DFT results

According to HLE17, BiCs2YSeS3 [Pm] has a hole effective mass (harmonic mean over directions) of 0.649 m₀.